Within r2SCAN, GaAg₂Sr₈ (Cm) is found to have a maximum ρλ over the transport axes of 76.1 ×10⁻¹⁶ Ω m² and a spin polarization of the current of 20 %.